Simulation summary

Q: What does vdW-DF-cx give for strontium orthosilicate (space group #70)?
A: The electron effective mass m* is 0.42 mₑ.

Task: estimate the hybrid DFT (HSE06) result for a (110) slab of cobalt gallium germanide CoGaGe (about 10 Å thick (on the ordered crystal's own axes)).
Answer: calculated band-gap energy 0.0 eV

Task: estimate the DFT-PBEsol result for Ti(Sn) in cubic niobium-tin (1 in 8).
Answer: substitution energy 0.4 eV

Q: What does hybrid DFT (HSE06) give for a (100) slab of yttrium tantalum germanide YTaGe (space group #129) (6.0 Å film)?
A: The work function is 3.8 eV.

Task: estimate the PET-OMat-S (machine-learned potential) result for the (001) surface of MnP-type NiSi (space group Pnma) (5.5 Å film).
Answer: surface formation energy 1.8 J m⁻²

Q: What does DD-r²SCANH give for C(Si) in thortveitite-type scandium disilicate (1 in 6)?
A: The calculated width of the largest electronic gap close to E_F is 7.718 eV and the calculated highest occupied to lowest unoccupied eigenvalue gap is 7.718 eV.

Task: estimate the HISS result for Ga3Al5N7As (space group #8).
Answer: density of states N(E) averaged over approximately E_F ± 0.4 eV 0.006 states/eV per atom

Task: estimate the DFT-PBEsol result for Mg(Mn) in yttrium manganese platinum silicide Y2MnPt3Si4 (space group #115) (1 in 4).
Answer: density of states N(E) averaged over approximately E_F ± 0.4 eV 0.435 states/eV per atom, spin polarisation in the vicinity of the Fermi level -7.49 %, cell spin magnetic moment 3.481 μB and largest on-site spin moment 3.021 μB